Calculated properties

According to PET-OMat-S (machine-learned potential), Ta2WNb2 [I4mm] has a softest optical mode frequency at q = 0 (negative if unstable) of 63.55 cm^-1.

According to GGA-PBEsol, BaCaZnBi2 [Cmc21] has a formation energy of -0.74 eV/atom.

At the r²SCAN level, WMoO$_{3}$ [R3c, rhombohedral] shows a crystal density of 10.36 g/cm3, an average distance from each atom to its closest neighbor of 2.052 Å, a unit cell dimension a of 4.625 Å, a unit-cell parameter c of 17.02 Å, an avg. distance from Mo to its 6 NNs of 2.102 Å and an avg. distance from W to its 6 NNs of 2.086 Å.

According to HISS, Ge$_{6}$SiC [R3m, rhombohedral] (+1% uniaxial strain along [0001]) has a computed E$_{g}$ of 0.00 eV.